FeCo2Ni4 (Cm) by PBEsol -> net magnetic moment 1.19 μB/atom
MnFeS2 (P-4m2) by rVV10 (remark: doubtful) -> net magnetic moment 0.24 μB/atom
Pt4Ni3Sn (I4/mmm) by AM05 -> net magnetic moment 0.24 μB/atom
Ni5Si, (010)-oriented film, about 11 Å thick, with Co for the outermost Ni by HSE12s -> net magnetic moment 0.89 μB/atom
cubic Mn4CuS8 (F-43m, no. 216), (001) slab, 4.6 Å film by HSE06 (remark: not the ground state) -> net magnetic moment 1.00 μB/atom
monoclinic V2CdBr6 (C2/m, no. 12) by rev-vdW-DF2 -> net magnetic moment 0.67 μB/atom
orthorhombic Mn2HfWO8 (Cmmm, no. 65), (010) slab, 3.5 Å film by r2SCAN+rVV10 (remark: not the ground state) -> net magnetic moment 0.67 μB/atom
MnFe (P-3m1), (10-10) surface, 4.2 Å film by PBEsol+SOC (remark: doubtful) -> net magnetic moment 0.39 μB/atom
tetragonal LaCo2SiP (I4mm, no. 107), (100) slab, 5.9 Å film by r²SCAN -> net magnetic moment 0.03 μB/atom
cubic CeNiBi (F-43m, no. 216) by HLE17 -> net magnetic moment 0.36 μB/atom
orthorhombic CoPt3Cu2 (Pmm2, no. 25) by HSE06 -> net magnetic moment 0.48 μB/atom
Zr2FeIn, (110)-oriented film, about 9 Å thick (on the ordered crystal's own axes) by PBEsol -> net magnetic moment 0.00 μB/atom
cubic TiMnPtAl (F-43m, no. 216), (110) slab, 6.3 Å film by r2SCAN+rVV10 (remark: doubtful) -> net magnetic moment 0.67 μB/atom
tetragonal CoNiCu (P4/nmm, no. 129), (100) slab, 6.2 Å film by HSE06 -> net magnetic moment 0.94 μB/atom
Pd3Cu, (0001)-oriented film, about 9 Å thick, with Mn for the outermost Cu by HSE06 -> net magnetic moment 0.80 μB/atom
triclinic Fe3PdPtNi2 (P-1, no. 2) by HSE06 (remark: doubtful: the cells may be in different spin or electronic states, so their differences needn't come from the stated change) -> net magnetic moment 1.67 μB/atom
orthorhombic Cs2RbMnO4 (Imm2, no. 44) by GAM -> net magnetic moment 0.25 μB/atom
double perovskite Ca2FeReO6, (010) slab, 11.1 Å film by LDA (remark: doubtful) -> net magnetic moment 0.30 μB/atom
orthorhombic Ba4TiCoO8 (Cmmm, no. 65) by HSE06 -> net magnetic moment 0.07 μB/atom
monoclinic VSnS4 (C2/m, no. 12) by HISS -> net magnetic moment 0.17 μB/atom
rhombohedral RaRhF6 (R-3m, no. 166), (11-20) slab, 7.6 Å film by HSE06 -> net magnetic moment 0.12 μB/atom
rhombohedral PdNiCu2 (R-3m, no. 166), (10-10) slab, 5.2 Å film by WC -> net magnetic moment 0.13 μB/atom
cubic Co3Al (Fm-3m, no. 225) by PBEsol+SOC -> net magnetic moment 0.98 μB/atom
Fe2PdNi6 (C2/m), (001) surface, 21.4 Å film by PBEsol -> net magnetic moment 1.08 μB/atom
monoclinic K2PuCl6 (C2/m, no. 12), (110) slab, 11.7 Å film by TASK -> net magnetic moment 0.44 μB/atom
VSCl (C2/m), sheet, 1 layer by r2SCAN+D3(BJ) -> net magnetic moment 0.67 μB/atom
TiNbVSn (F-43m) by GAM (remark: doubtful) -> net magnetic moment 0.04 μB/atom
CoNi3 (R-3m), (10-10) surface, 4.9 Å film by PBEsol -> net magnetic moment 0.98 μB/atom
hexagonal U2OsAl3 (P6_3/mmc, no. 194) by r²SCAN -> net magnetic moment 0.95 μB/atom
orthorhombic Mn4Pd3Ni (Fmmm, no. 69) by r²SCAN -> net magnetic moment 2.31 μB/atom
tetragonal Sr3Co2O4Cl2 (I4/mmm, no. 139), (101) slab, 3.8 Å film by HSE12s -> net magnetic moment 0.55 μB/atom
cubic Gd3GaO (Pm-3m, no. 221) by r2SCAN-L -> net magnetic moment 4.27 μB/atom